crystal  symmetry  case  theory  result
monoclinic RbV3O8  P21/m  -  r²SCAN  cell volume per atom 13.8 A^3/atom
ilmenite-type MnTiO3  -  gap: HSE06, wavelength: 589, thickness: 500  r²SCAN+U with independent particles and HSE06's gap  difference in optical absorption threshold between polarizations 0.00 eV; α at λ = 589 nm 0.00 per μm; theoretical maximum solar cell efficiency for a film 500 nm thick 0.7 %; electronic contribution to the relative permittivity at the independent-particle level 5.05; Abbe number 15.0